Calculated properties

[DFT-r2SCAN] P_Si at the (211) twin boundary in C11b WSi2, areal solute density 1/0.85 nm⁻² (remark: not checked against measurements): segregation energy from a substitutional site in bulk WSi2 (negative if bound) (most stable site) = -0.56 eV